DFT results

Within r²SCAN-L, the (001) face of LaIrIn2 in Cmcm (16.3-Å-thick slab) (remark: doubtful: it includes the strain energy of another functional's geometry) is found to have an E_surf of 1.00 J m⁻².
Within DFT (PBEsol), the (10-10) face of La3ZnAl3Si2 in P-62m (12.5-Å-thick slab) is found to have an E_surf of 1.14 J m⁻².
Within DFT-LDA, the (110) face of Ba2CaFeO6 in Fm-3m (11.5-Å-thick slab) (remark: doubtful: it includes the strain energy of another functional's geometry) is found to have an E_surf of 1.33 J m⁻².
The (001) face of FeSeS in P2_13 (11.0-Å-thick slab) was studied in PET-OMat-S (machine-learned potential), where its E_surf equals 0.85 J m⁻².
The (100) face of lead iron tantalate in I4/m (5.6-Å-thick slab) was studied in DFT (r2SCAN) (remark: not the ground state), where its E_surf equals 0.47 J m⁻².
The (001) face of Ti2Rh in I4/mmm (19.4-Å-thick slab) was studied in DFT (r2SCAN), where its E_surf equals 2.84 J m⁻².
The (110) face of CrIr5 in Amm2 (5.7-Å-thick slab) was studied in DFT (r2SCAN) (remark: doubtful), where its E_surf equals 2.78 J m⁻².
Within r²SCAN+rVV10, the (11-20) face of Ru2Ni3Cu2 in R-3m (6.5-Å-thick slab) (remark: doubtful: it includes the strain energy of another functional's geometry) is found to have an E_surf of 2.62 J m⁻².
Within r²SCAN+SOC, the (11-20) face of KTlCl2 in R3m (4.3-Å-thick slab) (remark: doubtful: it includes the strain energy of another functional's geometry) is found to have an E_surf of 0.16 J m⁻².
The (001) face of potassium nitrite in P2_1/c (13.4-Å-thick slab) was studied in DFT-LDA (remark: doubtful: it includes the strain energy of another functional's geometry), where its E_surf equals 0.18 J m⁻².
The (100) surface of Au5Ag in Cmmm (12.4 Å film) was studied in PBEsol+D3(BJ) (remark: doubtful: it includes the strain energy of another functional's geometry), where its E_surf equals 2.13 J m⁻².
The (11-20) face of HfTiN2 in R-3m (7.7-Å-thick slab) was studied in r²SCAN+SOC (remark: doubtful: it includes the strain energy of another functional's geometry), where its E_surf equals 2.95 J m⁻².
Within DFT (PBEsol), the (001) face of Mo4AlS8 in I-4m2 (4.8-Å-thick slab) is found to have an E_surf of 0.56 J m⁻².
Within DFT (PBEsol), the (110) face of Ca2AuGa in Amm2 (9.1-Å-thick slab) is found to have an E_surf of 0.76 J m⁻².
Within hybrid DFT (HSE06), the (110) face of MgHf3N in Cmcm (9.4-Å-thick slab) (remark: doubtful: it includes the strain energy of another functional's geometry) is found to have an E_surf of 2.19 J m⁻².
Within DFT (r2SCAN), the (010) face of ZrPd2Si2 in Cmc2_1 (11.2-Å-thick slab) is found to have an E_surf of 1.94 J m⁻².
Within HISS, the (11-20) face of TaVCrC2 in R3m (4.5-Å-thick slab) (remark: doubtful: it includes the strain energy of another functional's geometry) is found to have an E_surf of 3.26 J m⁻².
Within AM05, the (100) face of SrAuGa2Sn in Imm2 (8.7-Å-thick slab) (remark: doubtful: it includes the strain energy of another functional's geometry) is found to have an E_surf of 0.82 J m⁻².
Within r²SCAN+SOC, the (0001) face of PtAg in R-3m (9.4-Å-thick slab) (remark: doubtful: it includes the strain energy of another functional's geometry) is found to have an E_surf of 1.08 J m⁻².
Within EAM (force field), the (001) face of FeCo2Al8 in Immm (5.3-Å-thick slab) (remark: not the ground state) is found to have an E_surf of 1.31 J m⁻².
Within DFT (r2SCAN), the (111) face of MnIr3 in Pm-3m (8.7-Å-thick slab) is found to have an E_surf of 2.31 J m⁻².
The (110) surface of Ti2Mo2Ru in I4/mmm (4.4 Å film) was studied in rMS-RPBEl (remark: doubtful: it includes the strain energy of another functional's geometry), where its E_surf equals 2.63 J m⁻².
The (010) surface of IrPdSi2 in Pmc21 (12.1 Å film) was studied in r²SCAN+SOC, where its E_surf equals 1.97 J m⁻².
Within hybrid DFT (HSE06), the (11-20) surface of NaCuBrI in P3m1 (6.5 Å film) is found to have an E_surf of 0.09 J m⁻².